DFT results

bare tungsten(110), reaction HfCl4 → HfCl3* + Cl* at a full inhibitor layer of isopropanol (bound by iPrOH → C3H7O* + ½ H2; 4.0 per nm²), 1.48 nm² surface unit cell, gas-phase pressure of 10 Pa by transition-state theory on optB88-vdW//r2SCAN+rVV10 (remark: not checked against measurements; from a constrained structure, not a true saddle; the inhibitors move aside, over an unknown barrier; the top may be a constrained point on the way into the layer; with estimated vibrations) => Arrhenius activation energy of the reaction from the adsorbed state (250 °C) 1.04 eV, log10 of the rate constant of the reaction from the adsorbed state in s⁻¹ (250 °C) 2.1, log10 of the reverse rate constant in s⁻¹ (250 °C) 1.1, log10 of the forward rate per site in s⁻¹, ignoring the reverse reaction (250 °C) -6.6
NiCl2(10-14), reaction Ni(C2H5)* + Cl* → Ni vacancy + NiCl(C2H5)(g) at a top Ni atom (originally bonded to 5 Cl), 1.44 nm² cell by rev-vdW-DF2//r2SCAN+rVV10 (remark: not checked against measurements; another spin state is close in energy; its electronic state is in doubt) => desorption energy of the etch product 1.79 eV
methylated amorphous SiO2 (a model of SiOCH), with 2.8 Si-CH3 and 1.4 OH per nm², reaction C3H9Si* + H2 → C3H10Si + H* at a full inhibitor layer of (dimethylamino)trimethylsilane (bound by SiMe3(NMe2) + H* → SiC3H9* + C2H7N; 0.7 per nm²), 1.45 nm² cell, gas at 10 Pa by transition-state theory on rev-vdW-DF2//r2SCAN+rVV10 (remark: r2SCAN+rVV10 missed its lab check on layers' densities and losses; one patch of a glass that a learned potential made; the slab may have a lower form) => Arrhenius activation energy of the reaction from the adsorbed state (250 °C) 2.50 eV, log10 of the rate constant of the reaction from the adsorbed state in s⁻¹ (250 °C) -15.2, log10 of the reverse rate constant in s⁻¹ (250 °C) -2.7, Arrhenius activation energy of desorption of the gaseous product (250 °C) 0.34 eV, log10 of the rate constant of desorption of the gaseous product in s⁻¹ (250 °C) 12.4, log10 of the reaction probability per collision (250 °C) -26.9
monoclinic HfO2(010) sandwiched between TiN(001) electrodes, O atom (bonded to 4 Hf at 2.18 to 2.65 Å; 2.1 Å from the defect's centre; 3.8 Å into the monoclinic HfO2(010) from the electrode's outer plane) at interstitial H (1.7 Å into the monoclinic HfO2(010) from the electrode's outer plane) in a stack by r²SCAN (remark: one small model of the interface; the stack has a lower, rebuilt form; includes a wider rearrangement of the stack; atoms move off their sites) => Bader charge of O (ground state) -1.37 e, gain of electrons on the atom with a core hole (in the bands within about 1 eV of the Fermi level) 0.00
heavily doped β-Ga2O3 (C2/m) in which Cl occupies 1.11% of the O positions (N_Cl = 6.3×10²⁰ cm⁻³), periodic array of neutral dopants, site beside 3 Ga (1 of them tetrahedral), at the undoped r2SCAN lattice, no spin-orbit coupling by LAK on r2SCAN geometries (remark: not checked against measurements) => Fermi level above the conduction band edge 0.817 eV
gaseous Pd(OAc), name: (acetato)palladium by binary-encounter-Bethe (BEB) theory on Hartree-Fock orbitals with an ωB97M-V threshold (remark: not checked against measurements; its ionization threshold is unsure; Hartree-Fock's electronic state may differ from DFT's) => total electron-impact ionization cross section at 70 eV 12.4 Å², total electron-impact ionization cross section at 100 eV 12.6 Å², total electron-impact ionization cross section at 200 eV 10.7 Å², total electron-impact ionization cross section at 500 eV 6.67 Å², total electron-impact ionization cross section at 1000 eV 4.14 Å²
molecular O2 at an interstitial site in a-InGaZnO4 generated with a cooling rate of 270 K/ps, site by a void, relaxed structure for q = 0: triplet O2, r(O–In) = 2.59 Å at one end, no O–metal bond at the other by r²SCAN (remark: a learned potential made the glass; not checked against measurements, and a related check on crystals missed; one site in one model; in a larger cell the conduction band may take its electrons) => transition level below conduction band (0/-2) 0.38 eV, transition level below conduction band (-1/-2) -0.08 eV
MoSi2 in I4/mmm, freestanding 1.81-nm-thick (110)-oriented thin film, thickness: 8 atomic layers, top-side adsorbate: ordered N at 5.6 atoms/nm², temperature: 300 K, transport direction: [1-1-1] by RPBE on rescaled r2SCAN geometries (remark: not checked against measurements) => ballistic conductance per width 5.14 G₀/nm, ballistic conductance per cross-sectional area 0.218 ×10¹⁵ S/m², ratio to the bulk's ballistic conductance per area 1.50, ratio to the bulk's conductivity (at the same constant relaxation time) 0.800, ratio to the clean film's ballistic conductance (along the same crystal direction) 0.750
amorphous indium gallium zinc oxide with an atomic ratio of In:Ga:Zn = 10:1:1, O atom (bonded to 3 In and 1 Ga; 2.80 Å from the defect) at an O vacancy (charge +2; the missing O was bonded to 2 In, 1 Ga and 1 Zn; nearest metals Zn at 1.9 Å, In at 2.3 Å, In at 2.5 Å, Ga at 2.5 Å and Ga at 3.6 Å) by LAK on r2SCAN geometries (remark: such values missed their lab check; a learned potential made the glass) => quadrupole coupling C_Q of ¹⁷O 3.51 MHz
He–Cl pair (neutral atoms, isolated), unrestricted formalism, lowest electronic state obtained by scalar-relativistic r2SCAN => expectation value of S² (0.6 Å apart) 0.75, expectation value of S² (0.7 Å apart) 0.75, expectation value of S² (0.8 Å apart) 0.75, expectation value of S² (0.9 Å apart) 0.75, expectation value of S² (1 Å apart) 0.75, expectation value of S² (1.1 Å apart) 0.75
one Rh atom on free-standing monolayer h-BN with a single N vacancy, where it lands from below by r2SCAN+rVV10 (remark: this method missed its lab check) => height above the sheet's mid-plane -1.45 Å
non-crystalline Ga-Zn oxide of metal composition Ga:Zn = 5:1, O atom (bonded to 2 Ga and 1 Zn at 1.85 to 1.91 Å), no defects, quench #2 by r²SCAN (remark: such values missed their lab check; a learned potential made the glass) => quadrupole coupling C_Q of ¹⁷O 5.53 MHz, field-gradient asymmetry η 0.39
excess Si atom in non-crystalline Ta50N32O18, geometry-optimized from the largest cavities, site average by r²SCAN (remark: a learned potential made the glass) => Bader charge of Si (at the easiest hop's saddle) 1.15 e, Bader volume of Si (at the easiest hop's saddle) 12.9 Å³, magnetic moment of Si (at the easiest hop's saddle) 0.0 μB, distance from Si to its nearest atom (at the easiest hop's saddle) 1.81 Å
layered hexagonal (held flat) AlN with Mg on 8.33% of the cation sites and O on 8.33% of the anion sites, stress-free, one quasi-random Al44Mg4N44O4 cell by DFT-LDA (remark: not checked against measurements) => lattice constant a 3.290 Å, lattice constant c 4.116 Å
non-crystalline HfO2 with 6.7 surface OH groups per square nanometer, (cyclopentadienyl)tris(dimethylamido)zirconium adsorbed, A = 1.19 nm² per cell by r2SCAN+rVV10 (remark: includes a rearrangement of the surface; one patch of a glass that a learned potential made) => change in the cell's dipole moment on adsorption (positive if its positive end points outward) 0.06 e Å, zero-point correction to the adsorption energy 0.14 eV, harmonic entropy of adsorption (250 °C, 1 bar) -277 J/(mol K)
entrance complex for the Al(CH3)2 + CH4 abstraction channel of the gas-phase AlH(CH3)2 + CH3 reaction, 2S+1 = 2 by PW6B95-D3(BJ)//ωB97X-D3(BJ) (remark: not checked against measurements) => enthalpy at 298 K relative to the separated reactants -29.2 kJ/mol